Simulation summary

| Compound | Space group | Case | Method | Remark | Result |
|---|---|---|---|---|---|
| IrPt | P4/mmm | - | PBE | - | lowest Γ-point phonon frequency excluding acoustic modes (imaginary reported as negative) 134.9 cm-1 |
| CdI2-type MgBr2 | P-3m1 | - | PBE+D3(BJ) | - | lowest Γ-point phonon frequency excluding acoustic modes (imaginary reported as negative) 94.27 cm-1; ε∞ (isotropic average) 3.457; direction-averaged n(0) 1.859; optical anisotropy Δn (ne − no) -0.099 |
| ReNiAs | F-43m | - | PBEsol | doubtful: differences from other cells or methods may come from unequal k-meshes, smearings or other settings | lowest Γ-point phonon frequency excluding acoustic modes (imaginary reported as negative) 118.2 cm-1 |
| AlBN2 | P3m1 | -2% biaxial strain in the (0001) plane | PBEsol | - | lowest Γ-point phonon frequency excluding acoustic modes (imaginary reported as negative) 299.3 cm-1; ε∞ (isotropic average) 4.951 |
| InGa3As3Sb | Amm2 | - | SevenNet-0 (machine-learned potential) | - | lowest Γ-point phonon frequency excluding acoustic modes (imaginary reported as negative) 49.00 cm-1 |
| rutile MnF2 | P4_2/mnm | - | PET-OMat-S (machine-learned potential) | - | lowest Γ-point phonon frequency excluding acoustic modes (imaginary reported as negative) 31.11 cm-1 |
| delta-ZrH2 | Fm-3m | - | r2SCAN | - | lowest Γ-point phonon frequency excluding acoustic modes (imaginary reported as negative) 1037 cm-1 |
| RuCoNi2Si8 | Cm | - | SevenNet-0 (machine-learned potential) | - | lowest Γ-point phonon frequency excluding acoustic modes (imaginary reported as negative) 39.15 cm-1 |
| NiAs-type NiBi | - | -1% uniaxial strain along [0001] | LDA | - | lowest Γ-point phonon frequency excluding acoustic modes (imaginary reported as negative) 97.66 cm-1 |
| cubic SrSnO3 | Pm-3m | - | PBE | - | lowest Γ-point phonon frequency excluding acoustic modes (imaginary reported as negative) 54.75 cm-1; ε∞ (isotropic average) 4.423; direction-averaged n(0) 2.103; optical anisotropy Δn (ne − no) 0.000 |
| In3GaSe3S | P3m1 | at 2 GPa | PET-OMAD-S+D3(BJ) (machine-learned potential) | - | lowest Γ-point phonon frequency excluding acoustic modes (imaginary reported as negative) 23.58 cm-1 |
| C11b HfPd2 | - | - | PET-OMAD-S (machine-learned potential) | - | lowest Γ-point phonon frequency excluding acoustic modes (imaginary reported as negative) 130.8 cm-1 |
| CaMg2Sb2 | P-3m1 | - | r2SCAN | - | lowest Γ-point phonon frequency excluding acoustic modes (imaginary reported as negative) 79.69 cm-1 |
| La2I3Br3 | P-6 | - | PET-MAD-S 1.6 (machine-learned potential) | - | lowest Γ-point phonon frequency excluding acoustic modes (imaginary reported as negative) 59.00 cm-1 |
| GeO | P4/nmm | at 0.5 GPa | rev-vdW-DF2 | - | lowest Γ-point phonon frequency excluding acoustic modes (imaginary reported as negative) 112.9 cm-1 |
| ScHfFe4 | F-43m | - | PET-OMat-S (machine-learned potential) | - | lowest Γ-point phonon frequency excluding acoustic modes (imaginary reported as negative) 138.6 cm-1 |
| LaBi2TiO6 | R3 | - | PET-OMat-S (machine-learned potential) | - | lowest Γ-point phonon frequency excluding acoustic modes (imaginary reported as negative) 66.28 cm-1 |
| ZrGeO4 | P-42_1m | - | MACE-MPA-0+D3(BJ) (machine-learned potential) | - | lowest Γ-point phonon frequency excluding acoustic modes (imaginary reported as negative) 94.29 cm-1 |
| In2S3 | R-3m | - | r2SCAN+rVV10 | - | lowest Γ-point phonon frequency excluding acoustic modes (imaginary reported as negative) -82.66 cm-1 |
| CaAl2Si2-type BaMg2As2 | P-3m1 | - | PBE | - | lowest Γ-point phonon frequency excluding acoustic modes (imaginary reported as negative) 85.89 cm-1; ε∞ (isotropic average) 9.310; direction-averaged n(0) 3.051 |
| InGaN2 | P3m1 | - | PET-MAD-S 1.6 (machine-learned potential) | - | lowest Γ-point phonon frequency excluding acoustic modes (imaginary reported as negative) 111.0 cm-1 |
| BaCaTi2O6 | Pm | - | rigid-ion Morse (force field) | doubtful | lowest Γ-point phonon frequency excluding acoustic modes (imaginary reported as negative) 88.04 cm-1 |
| GaN | - | -1% uniaxial strain along [1-100] | Stillinger-Weber (force field) | - | lowest Γ-point phonon frequency excluding acoustic modes (imaginary reported as negative) 171.5 cm-1 |
| ScGa2N3 | P3m1 | - | PBE | - | lowest Γ-point phonon frequency excluding acoustic modes (imaginary reported as negative) 99.96 cm-1 |
| CdZn2Te3 | I-4m2 | +1.5% shear strain between [001] and [110] | PBE | - | lowest Γ-point phonon frequency excluding acoustic modes (imaginary reported as negative) 40.11 cm-1 |
| WGeSi | I4mm | - | SevenNet-l3i5 (machine-learned potential) | - | lowest Γ-point phonon frequency excluding acoustic modes (imaginary reported as negative) 157.1 cm-1 |
| ZrPtGe | F-43m | - | PBE | - | lowest Γ-point phonon frequency excluding acoustic modes (imaginary reported as negative) 174.5 cm-1 |
| Cd3GaN | Pm-3m | - | PBEsol | - | lowest Γ-point phonon frequency excluding acoustic modes (imaginary reported as negative) -36.11 cm-1 |
| Ga2AlSb3 | Imm2 | at 6 GPa | PBE | - | lowest Γ-point phonon frequency excluding acoustic modes (imaginary reported as negative) 49.55 cm-1 |
| MgScSe2I | I-4m2 | - | PBEsol | - | lowest Γ-point phonon frequency excluding acoustic modes (imaginary reported as negative) 34.79 cm-1 |
| C | - | 2D sheet, +1% uniaxial strain in its plane, at right angles to a shortest lattice vector | PET-OMAD-S (machine-learned potential) | - | lowest Γ-point phonon frequency excluding acoustic modes (imaginary reported as negative) 876.5 cm-1 |
| MgCdTe2 | R3m | - | PBEsol | - | lowest Γ-point phonon frequency excluding acoustic modes (imaginary reported as negative) 31.90 cm-1 |